{"formula": "trigonal C8HfSi7", "sg": "P3m1", "xc": "DFT (PBEsol)", "V/N [Å³ per atom]": 11.0}
{"formula": "orthorhombic scandium sesquiselenide", "sg": "Pnma", "case": "-2% isotropic strain within the (100) plane", "xc": "DFT (PBE)", "E(ε) − E(0) [meV per atom]": 7.213, "mean in-plane normal stress in the tension-positive convention [GPa]": -2.722}
{"formula": "CuIn4", "sg": "C2/m", "xc": "PET-OMat-S (machine-learned potential)", "formation energy [eV per atom]": 0.08}
{"formula": "rhombohedral AlBiLaO6Sc", "sg": "R3", "case": "under uniaxial strain of -3.6% in the [1-100] direction", "xc": "PET-OMAD-S (machine-learned potential)", "E(ε) − E(0) [meV per atom]": 7.738, "longitudinal stress in uniaxial tension (+) or compression (−) [GPa]": -5.666}
{"formula": "cubic strontium titanium oxide", "sg": "Pm-3m", "case": "+1.6% isotropic strain within the (001) plane", "xc": "GW (G0W0@PBE)", "calculated band gap [eV]": 3.06, "measured": "unstrained SrTiO3 (Pm-3m): band gap 3.2 eV (298 K)"}
{"formula": "Ba3CdF8", "sg": "Pm-3m", "xc": "PET-MAD-S 1.6 (machine-learned potential)", "formation energy [eV per atom]": -3.74}
{"formula": "rhombohedral BrCl3K4", "sg": "R-3m", "xc": "DFT (r2SCAN)", "V/N [Å³ per atom]": 32.3}
{"formula": "InScAl2N4", "sg": "P3m1", "case": "-1% biaxial strain in the (10-10) plane", "xc": "hybrid DFT (HSE06)", "calculated minimum direct band gap [eV]": 2.696}